Relaxed structures from a DFT study of SiH4 adsorbed on Ru/Si-terminated CsCl-type RuSi(110) precovered with 6.2 CO per nm²

They can include metastable forms and reference structures, such as a clean host or a free molecule. Learned potentials proposed many of the starting structures, and made any amorphous part.

A slab (C6H4O6Ru32Si33), relaxed in rev-vdW-DF2 with the first 32 atoms held:
81
Lattice="10.1525 0 0 -3.3842 9.5719 0 0 0 25" pbc="T T F"
Ru 0.846 1.196 6
Si 3.384 1.196 6
Ru 5.922 1.196 6
Si 8.46 1.196 6
Si 0 3.59 6
Ru 2.538 3.59 6
Si 5.076 3.59 6
Ru 7.614 3.59 6
Ru -0.846 5.982 6
Si 1.692 5.982 6
Ru 4.23 5.982 6
Si 6.768 5.982 6
Si -1.692 8.375 6
Ru 0.846 8.375 6
Si 3.384 8.375 6
Ru 5.922 8.375 6
Si 0 0 8.072
Ru 2.538 0 8.072
Si 5.076 0 8.072
Ru 7.614 0 8.072
Ru -0.846 2.393 8.072
Si 1.692 2.393 8.072
Ru 4.23 2.393 8.072
Si 6.768 2.393 8.072
Si -1.692 4.786 8.072
Ru 0.846 4.786 8.072
Si 3.384 4.786 8.072
Ru 5.922 4.786 8.072
Ru -2.538 7.179 8.072
Si 0 7.179 8.072
Ru 2.538 7.179 8.072
Si 5.076 7.179 8.072
Si 3.395 1.19 10.144
Si 8.468 1.206 10.147
Si 5.076 3.59 10.149
Si 1.685 5.973 10.147
Si 6.758 5.988 10.144
Si 3.384 8.376 10.144
Ru 0.837 1.205 10.162
Ru 5.954 1.177 10.167
Si 0 3.589 10.159
Ru 2.574 3.567 10.162
Ru 7.579 3.612 10.162
Ru -0.837 5.974 10.163
Ru 4.199 6.003 10.167
Si -1.692 8.376 10.153
Ru 0.823 8.389 10.175
Ru 5.945 8.362 10.175
Si 0.009 0.041 12.194
Si 5.105 0.001 12.191
Si 1.735 2.374 12.175
Si 6.782 2.39 12.21
Si 3.371 4.791 12.21
Si 8.417 4.806 12.176
Si -0.009 7.139 12.194
Si 5.048 7.179 12.192
Ru 2.465 0.051 12.313
Ru 4.328 2.328 12.309
Ru 9.223 2.488 12.267
Ru 0.93 4.692 12.268
Ru 5.825 4.853 12.312
Ru -2.466 7.13 12.313
Ru 2.448 7.221 12.32
Ru 4.321 9.531 12.32
H -0.721 2.076 13.914
H 0.721 5.107 13.913
C 7.598 0.128 14.21
C 4.096 2.483 14.192
C 6.056 4.7 14.195
C 2.556 7.053 14.21
C 7.376 7.367 14.176
C -0.609 9.388 14.176
Si 0.002 3.591 14.305
H 1.017 2.94 15.184
H -1.01 4.241 15.187
O 3.952 2.573 15.334
O 6.2 4.612 15.337
O 7.174 7.525 15.303
O -0.408 9.232 15.303
O 7.557 0.247 15.359
O 2.599 6.935 15.359

A slab (C6H4O6Ru32Si33), relaxed in rev-vdW-DF2 with the first 32 atoms held:
81
Lattice="10.1525 0 0 -3.3842 9.5719 0 0 0 25" pbc="T T F"
Ru 0.846 1.196 6
Si 3.384 1.196 6
Ru 5.922 1.196 6
Si 8.46 1.196 6
Si 0 3.59 6
Ru 2.538 3.59 6
Si 5.076 3.59 6
Ru 7.614 3.59 6
Ru -0.846 5.982 6
Si 1.692 5.982 6
Ru 4.23 5.982 6
Si 6.768 5.982 6
Si -1.692 8.375 6
Ru 0.846 8.375 6
Si 3.384 8.375 6
Ru 5.922 8.375 6
Si 0 0 8.072
Ru 2.538 0 8.072
Si 5.076 0 8.072
Ru 7.614 0 8.072
Ru -0.846 2.393 8.072
Si 1.692 2.393 8.072
Ru 4.23 2.393 8.072
Si 6.768 2.393 8.072
Si -1.692 4.786 8.072
Ru 0.846 4.786 8.072
Si 3.384 4.786 8.072
Ru 5.922 4.786 8.072
Ru -2.538 7.179 8.072
Si 0 7.179 8.072
Ru 2.538 7.179 8.072
Si 5.076 7.179 8.072
Si 8.448 1.168 10.145
Ru 5.851 1.253 10.136
Ru 7.685 3.532 10.135
Si 5.088 3.617 10.145
Ru 4.168 6.034 10.128
Si 6.762 5.953 10.145
Ru 5.986 8.322 10.128
Si 3.39 8.404 10.144
Ru 0.851 1.186 10.173
Si 3.38 1.204 10.163
Si 0.004 3.582 10.162
Ru 2.533 3.601 10.173
Ru -0.844 5.976 10.18
Si 1.685 5.994 10.162
Si -1.684 8.365 10.162
Ru 0.844 8.382 10.178
Ru 7.604 0.003 12.064
Ru 5.931 4.781 12.064
Si 5.094 0.023 12.238
Si 1.692 2.4 12.19
Si 6.769 2.393 12.243
Si 3.42 4.82 12.211
Si 8.438 4.753 12.228
Si 0.006 7.186 12.239
Si 5.082 7.179 12.226
Si 6.727 9.531 12.208
Ru -0.831 2.35 12.341
Ru 4.215 2.431 12.342
Ru 0.835 4.796 12.329
Ru 2.553 7.199 12.337
Ru 7.604 7.159 12.338
Ru -0.837 9.565 12.325
C 2.334 0.152 14.202
C 9.212 2.198 14.232
C 4.323 2.569 14.233
C 0.953 4.699 14.22
C 7.481 6.992 14.227
C 2.762 7.317 14.22
O 2.165 0.287 15.337
O 9.128 2.082 15.377
O 4.403 2.672 15.38
O 1.041 4.615 15.368
O 7.368 6.866 15.368
O 2.945 7.403 15.356
H 0.065 7.299 15.984
H 1.08 9.047 17.322
Si 0.329 7.761 17.378
H 1.139 6.731 18.083
H -0.97 7.962 18.075

A slab (C6H4O6Ru32Si33), relaxed in rev-vdW-DF2 with the first 32 atoms held:
81
Lattice="10.1525 0 0 -3.3842 9.5719 0 0 0 25" pbc="T T F"
Ru 0.846 1.196 6
Si 3.384 1.196 6
Ru 5.922 1.196 6
Si 8.46 1.196 6
Si 0 3.59 6
Ru 2.538 3.59 6
Si 5.076 3.59 6
Ru 7.614 3.59 6
Ru -0.846 5.982 6
Si 1.692 5.982 6
Ru 4.23 5.982 6
Si 6.768 5.982 6
Si -1.692 8.375 6
Ru 0.846 8.375 6
Si 3.384 8.375 6
Ru 5.922 8.375 6
Si 0 0 8.072
Ru 2.538 0 8.072
Si 5.076 0 8.072
Ru 7.614 0 8.072
Ru -0.846 2.393 8.072
Si 1.692 2.393 8.072
Ru 4.23 2.393 8.072
Si 6.768 2.393 8.072
Si -1.692 4.786 8.072
Ru 0.846 4.786 8.072
Si 3.384 4.786 8.072
Ru 5.922 4.786 8.072
Ru -2.538 7.179 8.072
Si 0 7.179 8.072
Ru 2.538 7.179 8.072
Si 5.076 7.179 8.072
Ru 0.843 1.198 10.076
Si 3.374 1.169 10.146
Si 8.472 1.223 10.146
Si -0.02 3.57 10.146
Ru 7.544 3.639 10.143
Ru 0.907 8.332 10.139
Si -1.67 8.394 10.145
Ru 5.926 1.195 10.176
Ru 2.538 3.582 10.171
Si 5.066 3.588 10.162
Ru -0.843 5.979 10.176
Si 1.693 5.974 10.161
Ru 4.225 5.986 10.178
Si 6.766 5.992 10.162
Si 3.393 8.378 10.162
Ru 5.93 8.378 10.172
Ru 2.535 0 12.084
Ru 9.288 2.407 12.083
Si 0.033 0.05 12.214
Si 1.655 2.344 12.212
Si 6.782 2.413 12.228
Si 3.372 4.769 12.203
Si 8.447 4.766 12.228
Si 0.014 7.199 12.227
Si 5.089 7.196 12.204
Si 1.678 9.552 12.228
Ru 7.646 0.01 12.327
Ru 4.231 2.357 12.328
Ru 0.848 4.753 12.327
Ru 5.888 4.808 12.342
Ru -2.505 7.187 12.329
Ru 2.536 7.181 12.34
C 7.726 0.186 14.213
C 4.057 2.247 14.211
C 0.715 4.613 14.213
C 5.893 4.805 14.243
C 2.623 7.12 14.239
C -2.443 7.381 14.213
O 7.783 0.309 15.359
O 3.943 2.162 15.358
O 0.623 4.51 15.359
O 5.889 4.807 15.397
O 2.681 7.079 15.39
O -2.387 7.506 15.36
H 0.672 0.984 16.583
H 2.621 0.689 18.003
Si 1.155 0.95 17.996
H 0.876 2.264 18.639
H -2.937 9.438 18.731

A slab (C6H4O6Ru32Si33), relaxed in rev-vdW-DF2 with the first 32 atoms held:
81
Lattice="10.1525 0 0 -3.3842 9.5719 0 0 0 25" pbc="T T F"
Ru 0.846 1.196 6
Si 3.384 1.196 6
Ru 5.922 1.196 6
Si 8.46 1.196 6
Si 0 3.59 6
Ru 2.538 3.59 6
Si 5.076 3.59 6
Ru 7.614 3.59 6
Ru -0.846 5.982 6
Si 1.692 5.982 6
Ru 4.23 5.982 6
Si 6.768 5.982 6
Si -1.692 8.375 6
Ru 0.846 8.375 6
Si 3.384 8.375 6
Ru 5.922 8.375 6
Si 0 0 8.072
Ru 2.538 0 8.072
Si 5.076 0 8.072
Ru 7.614 0 8.072
Ru -0.846 2.393 8.072
Si 1.692 2.393 8.072
Ru 4.23 2.393 8.072
Si 6.768 2.393 8.072
Si -1.692 4.786 8.072
Ru 0.846 4.786 8.072
Si 3.384 4.786 8.072
Ru 5.922 4.786 8.072
Ru -2.538 7.179 8.072
Si 0 7.179 8.072
Ru 2.538 7.179 8.072
Si 5.076 7.179 8.072
Ru 0.849 1.194 10.076
Si 3.373 1.171 10.146
Si 8.47 1.223 10.145
Si -0.022 3.57 10.146
Ru 7.553 3.632 10.138
Ru 0.916 8.326 10.143
Si -1.672 8.395 10.146
Ru 5.917 1.198 10.176
Ru 2.53 3.587 10.172
Si 5.068 3.587 10.161
Ru -0.85 5.986 10.177
Si 1.694 5.972 10.162
Ru 4.235 5.979 10.179
Si 6.768 5.991 10.162
Si 3.394 8.376 10.162
Ru 5.922 8.383 10.172
Ru -0.845 2.389 12.083
Ru -0.827 9.559 12.083
Si 0.036 0.047 12.215
Si 1.658 2.342 12.212
Si 6.782 2.413 12.227
Si 3.37 4.768 12.203
Si 8.446 4.764 12.226
Si 0.015 7.199 12.227
Si 5.089 7.198 12.204
Si 1.678 9.551 12.228
Ru 7.61 0.034 12.328
Ru 4.198 2.384 12.328
Ru 0.81 4.775 12.328
Ru 5.927 4.783 12.34
Ru -2.541 7.213 12.328
Ru 2.572 7.152 12.342
C 7.772 0.157 14.213
C 4.105 2.206 14.213
C 0.754 4.574 14.212
C 5.825 4.849 14.238
C 2.567 7.154 14.244
C -2.398 7.342 14.213
O 7.873 0.25 15.359
O 4.036 2.079 15.358
O 0.703 4.44 15.358
O 5.759 4.892 15.389
O 2.57 7.149 15.397
O -2.3 7.434 15.36
H 0.787 0.993 16.786
Si 0.982 0.955 18.266
H -1.379 9.498 18.599
H 1.44 2.292 18.732
H 9.843 0.608 18.922

A slab (C6O6Ru32Si32), relaxed in rev-vdW-DF2 with the first 32 atoms held:
76
Lattice="10.1525 0 0 -3.3842 9.5719 0 0 0 25" pbc="T T F"
Ru 0.846 1.196 6
Si 3.384 1.196 6
Ru 5.922 1.196 6
Si 8.46 1.196 6
Si 0 3.59 6
Ru 2.538 3.59 6
Si 5.076 3.59 6
Ru 7.614 3.59 6
Ru -0.846 5.982 6
Si 1.692 5.982 6
Ru 4.23 5.982 6
Si 6.768 5.982 6
Si -1.692 8.375 6
Ru 0.846 8.375 6
Si 3.384 8.375 6
Ru 5.922 8.375 6
Si 0 0 8.072
Ru 2.538 0 8.072
Si 5.076 0 8.072
Ru 7.614 0 8.072
Ru -0.846 2.393 8.072
Si 1.692 2.393 8.072
Ru 4.23 2.393 8.072
Si 6.768 2.393 8.072
Si -1.692 4.786 8.072
Ru 0.846 4.786 8.072
Si 3.384 4.786 8.072
Ru 5.922 4.786 8.072
Ru -2.538 7.179 8.072
Si 0 7.179 8.072
Ru 2.538 7.179 8.072
Si 5.076 7.179 8.072
Ru 0.894 1.163 10.118
Ru 2.613 3.539 10.135
Si 0 3.59 10.133
Ru 7.54 3.64 10.135
Ru -0.894 6.016 10.118
Si 3.39 1.191 10.167
Ru 5.953 1.179 10.167
Si 8.486 1.227 10.159
Si 5.076 3.589 10.158
Si 1.667 5.952 10.159
Ru 4.2 6 10.167
Si 6.762 5.988 10.167
Si -1.692 8.375 10.159
Ru 0.851 8.373 10.175
Si 3.384 8.375 10.162
Ru 5.918 8.378 10.175
Ru -0.855 2.449 12.074
Ru 0.855 4.73 12.074
Si 5.115 0.003 12.199
Si 0.015 0.085 12.197
Si 6.811 2.402 12.2
Si 3.341 4.777 12.2
Si -0.015 7.094 12.197
Si 5.037 7.176 12.199
Ru 2.498 0.026 12.303
Ru 4.295 2.345 12.315
Si 1.64 2.393 12.313
Si -1.64 4.786 12.313
Ru 5.857 4.833 12.315
Ru -2.499 7.153 12.303
Ru 2.474 7.195 12.348
Ru 4.295 9.556 12.348
C 7.681 0.144 14.237
C 4.125 2.45 14.21
C 6.027 4.729 14.21
C 2.472 7.035 14.237
C 7.375 7.372 14.178
C -0.607 9.379 14.178
O 7.188 7.522 15.307
O -0.42 9.228 15.307
O 7.691 0.244 15.387
O 4.004 2.519 15.355
O 6.147 4.66 15.355
O 2.462 6.935 15.387
